## cubic NiP₂
rev-vdW-DF2 results
top of the phonon spectrum, neglecting LO/TO splitting: 476 cm⁻¹
zero-point vibrational energy: 0.055 eV/atom
phonon entropy at 298 K per mole of formula units: 59.4 J/(mol K)

## rhombohedral VF₃ (space group R-3c)
rev-vdW-DF2 results
remark: open d shells are described poorly without a U
top of the phonon spectrum, neglecting LO/TO splitting: 501 cm⁻¹
zero-point vibrational energy: 0.055 eV/atom
phonon entropy at 298 K per mole of formula units: 86.5 J/(mol K)

## anosovite-type Ta₃N₅
rev-vdW-DF2 results
top of the phonon spectrum, neglecting LO/TO splitting: 926 cm⁻¹
zero-point vibrational energy: 0.072 eV/atom
phonon entropy at 298 K per mole of formula units: 157.2 J/(mol K)

## ZnI2 (space group I41/acd)
rev-vdW-DF2 results
top of the phonon spectrum, neglecting LO/TO splitting: 186 cm⁻¹
zero-point vibrational energy: 0.018 eV/atom
phonon entropy at 298 K per mole of formula units: 150.0 J/(mol K)

## WO2Cl2 (space group Pmc21)
rev-vdW-DF2 results
remark: has imaginary modes
top of the phonon spectrum, neglecting LO/TO splitting: 1052 cm⁻¹
zero-point vibrational energy: 0.055 eV/atom
phonon entropy at 298 K per mole of formula units: 136.8 J/(mol K)

## orthorhombic Ti₇Br₁₆ (space group Pnnm)
rev-vdW-DF2 results
remark: has imaginary modes; open d shells are described poorly without a U
top of the phonon spectrum, neglecting LO/TO splitting: 316 cm⁻¹
zero-point vibrational energy: 0.028 eV/atom
phonon entropy at 298 K per mole of formula units: 860.4 J/(mol K)

## TiAl2 (space group I41/amd)
rev-vdW-DF2 results
top of the phonon spectrum, neglecting LO/TO splitting: 386 cm⁻¹
zero-point vibrational energy: 0.047 eV/atom
phonon entropy at 298 K per mole of formula units: 68.0 J/(mol K)

## B13C2 (space group R-3m)
rev-vdW-DF2 results
top of the phonon spectrum, neglecting LO/TO splitting: 1536 cm⁻¹
zero-point vibrational energy: 0.127 eV/atom
phonon entropy at 298 K per mole of formula units: 93.3 J/(mol K)

## black phosphorus (P)
rev-vdW-DF2 results
top of the phonon spectrum, neglecting LO/TO splitting: 451 cm⁻¹
zero-point vibrational energy: 0.051 eV/atom
phonon entropy at 298 K per mole of formula units: 23.5 J/(mol K)

## L12 TiZn₃ (space group Pm-3m)
rev-vdW-DF2 results
top of the phonon spectrum, neglecting LO/TO splitting: 271 cm⁻¹
zero-point vibrational energy: 0.029 eV/atom
phonon entropy at 298 K per mole of formula units: 136.8 J/(mol K)

## hP12-WB2 (space group P63/mmc)
rev-vdW-DF2 results
top of the phonon spectrum, neglecting LO/TO splitting: 911 cm⁻¹
zero-point vibrational energy: 0.087 eV/atom
phonon entropy at 298 K per mole of formula units: 44.9 J/(mol K)

## orthorhombic WCl₂ (space group Cmce)
rev-vdW-DF2 results
top of the phonon spectrum, neglecting LO/TO splitting: 332 cm⁻¹
zero-point vibrational energy: 0.036 eV/atom
phonon entropy at 298 K per mole of formula units: 95.0 J/(mol K)

## beta1-Ni₃Si
rev-vdW-DF2 results
top of the phonon spectrum, neglecting LO/TO splitting: 342 cm⁻¹
zero-point vibrational energy: 0.041 eV/atom
phonon entropy at 298 K per mole of formula units: 105.7 J/(mol K)

## hexagonal Sc₇P₃ (space group P6₃mc)
rev-vdW-DF2 results
top of the phonon spectrum, neglecting LO/TO splitting: 356 cm⁻¹
zero-point vibrational energy: 0.038 eV/atom
phonon entropy at 298 K per mole of formula units: 287.4 J/(mol K)

## Cu9Al4 (space group P-43m)
rev-vdW-DF2 results
top of the phonon spectrum, neglecting LO/TO splitting: 341 cm⁻¹
zero-point vibrational energy: 0.034 eV/atom
phonon entropy at 298 K per mole of formula units: 413.4 J/(mol K)

## tetragonal Hf₂Zn (space group I4/mmm)
rev-vdW-DF2 results
top of the phonon spectrum, neglecting LO/TO splitting: 177 cm⁻¹
zero-point vibrational energy: 0.021 eV/atom
phonon entropy at 298 K per mole of formula units: 125.6 J/(mol K)

## WCl6 (space group R-3)
rev-vdW-DF2 results
remark: has imaginary modes
top of the phonon spectrum, neglecting LO/TO splitting: 392 cm⁻¹
zero-point vibrational energy: 0.033 eV/atom
phonon entropy at 298 K per mole of formula units: 253.4 J/(mol K)

## monoclinic CuF₂
rev-vdW-DF2 results
remark: open d shells are described poorly without a U
top of the phonon spectrum, neglecting LO/TO splitting: 510 cm⁻¹
zero-point vibrational energy: 0.047 eV/atom
phonon entropy at 298 K per mole of formula units: 78.4 J/(mol K)

## hexagonal V₅P₃ (space group P6₃/mcm)
rev-vdW-DF2 results
top of the phonon spectrum, neglecting LO/TO splitting: 476 cm⁻¹
zero-point vibrational energy: 0.051 eV/atom
phonon entropy at 298 K per mole of formula units: 176.7 J/(mol K)

## tetragonal Pt₈Al₂₁ (space group I4₁/a)
rev-vdW-DF2 results
top of the phonon spectrum, neglecting LO/TO splitting: 401 cm⁻¹
zero-point vibrational energy: 0.040 eV/atom
phonon entropy at 298 K per mole of formula units: 832.3 J/(mol K)

## orthorhombic NbI₄ (space group Cmc2₁)
rev-vdW-DF2 results
top of the phonon spectrum, neglecting LO/TO splitting: 231 cm⁻¹
zero-point vibrational energy: 0.019 eV/atom
phonon entropy at 298 K per mole of formula units: 237.9 J/(mol K)

## monoclinic V₆O₁₃ (space group C2/m)
rev-vdW-DF2 results
remark: its phonons are doubtful; open d shells are described poorly without a U
top of the phonon spectrum, neglecting LO/TO splitting: 886 cm⁻¹
zero-point vibrational energy: 0.069 eV/atom
phonon entropy at 298 K per mole of formula units: 337.5 J/(mol K)

## orthorhombic IrB (space group Cmcm)
rev-vdW-DF2 results
top of the phonon spectrum, neglecting LO/TO splitting: 692 cm⁻¹
zero-point vibrational energy: 0.064 eV/atom
phonon entropy at 298 K per mole of formula units: 45.1 J/(mol K)

## CrB-type NbB
rev-vdW-DF2 results
top of the phonon spectrum, neglecting LO/TO splitting: 651 cm⁻¹
zero-point vibrational energy: 0.073 eV/atom
phonon entropy at 298 K per mole of formula units: 31.6 J/(mol K)

## orthorhombic WOI₃ (space group Pnnm)
rev-vdW-DF2 results
remark: open d shells are described poorly without a U
top of the phonon spectrum, neglecting LO/TO splitting: 841 cm⁻¹
zero-point vibrational energy: 0.031 eV/atom
phonon entropy at 298 K per mole of formula units: 201.2 J/(mol K)

## hexagonal Zr₄Al₃ (space group P6/mmm)
rev-vdW-DF2 results
top of the phonon spectrum, neglecting LO/TO splitting: 382 cm⁻¹
zero-point vibrational energy: 0.037 eV/atom
phonon entropy at 298 K per mole of formula units: 202.3 J/(mol K)

## HfP2 (space group Pnma)
rev-vdW-DF2 results
top of the phonon spectrum, neglecting LO/TO splitting: 397 cm⁻¹
zero-point vibrational energy: 0.043 eV/atom
phonon entropy at 298 K per mole of formula units: 78.4 J/(mol K)

## orthorhombic TiZn₁₆ (space group Cmcm)
rev-vdW-DF2 results
top of the phonon spectrum, neglecting LO/TO splitting: 242 cm⁻¹
zero-point vibrational energy: 0.024 eV/atom
phonon entropy at 298 K per mole of formula units: 690.9 J/(mol K)

## MgZn2-type HfAl₂
rev-vdW-DF2 results
top of the phonon spectrum, neglecting LO/TO splitting: 487 cm⁻¹
zero-point vibrational energy: 0.041 eV/atom
phonon entropy at 298 K per mole of formula units: 83.7 J/(mol K)

## monoclinic TaF₅ (space group C2/m)
rev-vdW-DF2 results
remark: has imaginary modes
top of the phonon spectrum, neglecting LO/TO splitting: 736 cm⁻¹
zero-point vibrational energy: 0.054 eV/atom
phonon entropy at 298 K per mole of formula units: 166.6 J/(mol K)

## CdCl2-type NiI₂
rev-vdW-DF2 results
remark: open d shells are described poorly without a U
top of the phonon spectrum, neglecting LO/TO splitting: 166 cm⁻¹
zero-point vibrational energy: 0.020 eV/atom
phonon entropy at 298 K per mole of formula units: 132.7 J/(mol K)

## WO2F2 (space group Cmcm)
rev-vdW-DF2 results
remark: has imaginary modes
top of the phonon spectrum, neglecting LO/TO splitting: 1101 cm⁻¹
zero-point vibrational energy: 0.068 eV/atom
phonon entropy at 298 K per mole of formula units: 112.1 J/(mol K)